[MACE-MPA-0 (machine-learned potential)] monoclinic ordered Ga0.8Al0.2Sb (#8), neutral interstitial hydrogen atom, 30-atom cell, from the pure elements: formation energy = 0.88 eV
[r2SCAN] In2GaAlSb4 (P3m1), Pb substituting for In (site 1 of 2), under -2.4% of biaxial strain in the (0001) plane (on the ordered crystal's own axes), 1 in 8: calculated energy separation between the highest filled and lowest empty states = 0.000 eV
[HSE06] rhombohedral Mg2SnGeO6 (#146): calculated max. energy gap near E_F = 3.974 eV, calculated energy separation between the highest filled and lowest empty states = 3.974 eV
[r2SCAN+rVV10] monoclinic Y2TaNbO8 (#5), phosphorus substitutional on oxygen (site 4 of 4), 1 in 16 (remark: doubtful: it includes the strain energy of another functional's geometry): substitution energy = 7.78 eV
[LDA] orthorhombic IrCo2NiAl4 (#47) (remark: doubtful: it includes the strain energy of another functional's geometry): E_f = -0.75 eV atom⁻¹
[LAK] MnBi2Te4, two-dimensional structure: calculated max. energy gap near E_F = 1.155 eV, calculated energy separation between the highest filled and lowest empty states = 1.155 eV
[PET-OMat-S (machine-learned potential)] trigonal Cs3As2I9 (#164): modulus of rigidity (Hill average) = 3.46 GPa, E_Hill = 8.73 GPa, single-crystal elastic constant C11 = 13.71 GPa, single-crystal elastic constant C12 = 4.25 GPa, single-crystal elastic constant C13 = 2.71 GPa, single-crystal elastic constant C33 = 9.63 GPa
[WC] half-Heusler VFeSb(110), 10.2 Å film (remark: doubtful): work function φ = 4.07 eV
[PBE] tetragonal lead titanium oxide (#99): calculated max. energy gap near E_F = 1.712 eV, calculated energy separation between the highest filled and lowest empty states = 1.712 eV
[PBEsol] covellite cupric sulfide, neutral sulfur monovacancy (4-fold site), 36-atom cell, Cu-rich: formation energy = 1.53 eV
[MACE-MPA-0 (machine-learned potential)] orthorhombic ordered NbAs0.25P0.75 (#25), neutral niobium monovacancy (site 1 of 4), 32-atom cell, from the pure elements: formation energy = 3.03 eV
[PBE] Heusler NbRu2Al(110), 6.6 Å film: specific surface energy = 2.52 J m-2
[r2SCAN] WGeSi (I4mm), (110) surface, 13.9 Å film: work function φ = 4.33 eV
[r2SCAN+D3(BJ)] triclinic Sb6STe8 (#2), neutral antimony monovacancy (next to 6 Te), 30-atom cell, from the pure elements (remark: doubtful: it includes the strain energy of another functional's geometry): formation energy = 1.19 eV
[SevenNet-0+D3(BJ) (machine-learned potential)] Sc2AlGaO6 (R3): single-crystal elastic constant C44 = 81.96 GPa, highest Gamma-point phonon wavenumber of the calculated cell = 673.7 1/cm, mixing enthalpy with respect to R3 Sc3GaO6 and R3 Al3GaO6 = 14.29 meV per atom
[PBE] orthorhombic IrNiSi2(110) (#25), 8.9 Å film (remark: doubtful: it includes the strain energy of another functional's geometry): specific surface energy = 1.01 J m-2